First-principles data

* monoclinic Ti3CN2 (1 0 0) surface (P21/m), 10.5 Å film: PBE surface energy 2.90 J/m2
* tetragonal CoYSrO4 (1 0 0) surface (I4mm), 9.2 Å film: MACE-MPA-0 (machine-learned potential) surface energy 0.87 J/m2
* CoPdSi2 (P21), (001) surface, 13.8 Å film: LDA (remark: doubtful: it includes the strain energy of another functional's geometry) surface energy 1.75 J/m2
* tetragonal AlGaRu2 (1 1 0) surface (P4/mmm), 8.4 Å film: WC (remark: doubtful: it includes the strain energy of another functional's geometry) surface energy 2.19 J/m2
* ZnSnO3 (C2/m), (001) surface, 17.6 Å film: SevenNet-0 (machine-learned potential) surface energy 0.56 J/m2
* orthorhombic SiWO4 (1 0 0) surface (Cmmm), 6.4 Å film: PBE (remark: doubtful: it includes the strain energy of another functional's geometry) surface energy 0.91 J/m2
* tetragonal Pt2LaSi2 (1 1 0) surface (P4/nmm), 6.4 Å film: PET-MAD-S 1.6 (machine-learned potential) surface energy 1.29 J/m2
* orthorhombic ZrHfSi4 (1 0 0) surface (Pmma), 3.7 Å film: PBE surface energy 1.56 J/m2
* AlN (10-10) surface, 10.8 Å film: PBE surface energy 2.12 J/m2
* rock-salt AgCl (1 1 0) surface (Fm-3m), 21.2 Å film: PET-OMAD-S+D3(BJ) (machine-learned potential) surface energy 0.69 J/m2
* monoclinic ZnGeN2 (0 1 0) surface (P21/c), 9.6 Å film: PET-OMat-S (machine-learned potential) surface energy 1.23 J/m2
* orthorhombic NbTa (0 1 0) surface (Cmmm), 13.9 Å film: PET-MAD-S 1.6 (machine-learned potential) surface energy 2.31 J/m2
* TiN (0 0 1) surface, 8.4 Å film: LDA surface energy 1.82 J/m2
* fcc La (0 0 1) surface (Fm-3m), 5.1 Å film: PBEsol surface energy 0.86 J/m2
* L12 Ag3Mg (1 1 1) surface, 4.7 Å film: EAM (force field) surface energy 0.74 J/m2
* monoclinic SiO2 (0 1 0) surface (Cc), 4.4 Å film: MACE-MPA-0 (machine-learned potential) surface energy 0.57 J/m2; vs observed: SiO2 (amorphous): mean surface energy = 0.26 J/m² (296 K, total surface energy, anhydrous, heat of solution)
* trigonal AlGaIn2P4 (11-20) surface (P3m1), 4.0 Å film: r2SCAN+SOC (remark: doubtful: it includes the strain energy of another functional's geometry) surface energy 0.58 J/m2
* rock-salt KF (0 0 1) surface, 5.4 Å film: TPSS (remark: doubtful: it includes the strain energy of another functional's geometry) surface energy 0.15 J/m2
* monoclinic ZrHfO4 (0 0 1) surface (P21), 10.4 Å film: WC (remark: doubtful: it includes the strain energy of another functional's geometry) surface energy 2.36 J/m2
* monoclinic TiGeSi (1 0 0) surface (C2/c), 8.5 Å film: r2SCAN surface energy 1.63 J/m2
* trigonal AlBN2 (11-20) surface (P3m1), 5.7 Å film: MACE-MPA-0 (machine-learned potential) surface energy -0.31 J/m2
* orthorhombic SrCl2 (1 0 0) surface (Pnnm), 6.6 Å film: r2SCAN surface energy 0.29 J/m2
* hexagonal FeCo (11-20) surface (P-6m2), 7.4 Å film: r2SCAN (remark: doubtful) surface energy 3.75 J/m2
* fluorite-type CoSi2 (Fm-3m), (111) surface, 18.4 Å film: LDA (remark: doubtful: it includes the strain energy of another functional's geometry) surface energy 1.82 J/m2
* tetragonal InScN2 (1 1 0) surface (P4/mmm), 9.1 Å film: PBEsol surface energy 1.04 J/m2
* trigonal AlGaN2 (11-20) surface (P3m1), 4.8 Å film: PBE surface energy 2.00 J/m2
* orthorhombic NbPSe (1 0 0) surface (Immm), 3.4 Å film: PET-OMat-S (machine-learned potential) surface energy 0.80 J/m2
* NiAg2Al5 (Pmm2), (110) surface, 11.6 Å film: PBEsol surface energy 0.80 J/m2
* rhombohedral In2Ga3Sb5 (11-20) surface (R3m), 4.4 Å film: SevenNet-0 (machine-learned potential) surface energy 0.27 J/m2
* MnFe2Co2 (Imm2), (010) surface, 6.9 Å film: PBEsol (remark: doubtful) surface energy 3.24 J/m2
* tetragonal GaCo3Fe2 (1 1 0) surface (P4/mmm), 8.0 Å film: PET-OMat-S (machine-learned potential) surface energy 1.96 J/m2
* wurtzite BP (P63mc), (10-10) surface, 13.8 Å film: SCAN (remark: doubtful: it includes the strain energy of another functional's geometry) surface energy 1.59 J/m2